{"compound": "tetragonal As1 Ga1 In1 P1", "space_group": "P-4m2, tetragonal", "method": "DFT (r2SCAN)", "volume [Å³/atom]": 24.2}
{"compound": "tetragonal C1 Hf1 N1 Nb1", "space_group": "I41md, tetragonal", "method": "PET-MAD-S 1.6 (machine-learned potential)", "energy of formation [eV/atom]": -1.27}
{"compound": "monoclinic cesium rubidium gold fluoride CsRbAuF6", "space_group": "Cm, monoclinic", "method": "vdW-DF-cx", "remark": "doubtful: the average over energy may be far from the value at the Fermi level itself, and can even change the other way", "density of states within about 0.2 eV of the Fermi level [states/eV per atom]": 0.599}
{"compound": "rhombohedral Br1 F6 Rb1", "space_group": "R-3m, rhombohedral", "method": "DFT (LDA)", "remark": "doubtful: it includes the strain energy of another functional's geometry", "energy of formation [eV/atom]": -1.81}
{"compound": "NbTe2Br2", "space_group": "P-1", "method": "rVV10", "energy of formation [eV/atom]": -0.70}
{"compound": "monoclinic Al1 Ga2 P2 Sb1", "space_group": "Cm, monoclinic", "method": "PET-OMAD-S (machine-learned potential)", "volume [Å³/atom]": 22.6}
{"compound": "trigonal S7 Se1 Ti2 W2", "space_group": "P3m1, trigonal", "system": "under biaxial strain of +1.5% in the (0001) plane", "method": "r2SCAN+D3(BJ)", "lattice constant a [Å]": 3.303, "lattice constant c [Å]": 24.50, "density [g/cm³]": 5.501, "mean distance to the nearest neighbour [Å]": 2.436, "shortest distance from W to its first shell of neighbours [Å]": 2.436, "longest distance from W to its first shell of neighbours [Å]": 2.436}
{"compound": "tetragonal rhenium silicide Re3Si4", "space_group": "I4/mmm, tetragonal", "method": "DFT (PBEsol)", "volume [Å³/atom]": 13.0}
{"compound": "trigonal strontium bismuth oxide SrBi2O6", "space_group": "P-31m, trigonal", "method": "DFT (PBEsol)", "bulk modulus [GPa]": 80}
{"compound": "orthorhombic strontium calcium sulfide SrCa3S4", "space_group": "Cmmm, orthorhombic", "method": "DFT (PBEsol)", "transverse speed of sound in a polycrystal [km/s]": 3.647, "elastic Debye temperature [K]": 420.3}
{"compound": "AuGa", "space_group": "Pnma", "method": "hybrid DFT (HSE06)", "remark": "doubtful: it relaxed to a cell whose proportions differ from the given one's by over 8%", "energy of formation [eV/atom]": -0.23}
{"compound": "Be2SnSiAs4", "space_group": "I-4", "method": "DFT (r2SCAN)", "volume [Å³/atom]": 20.6}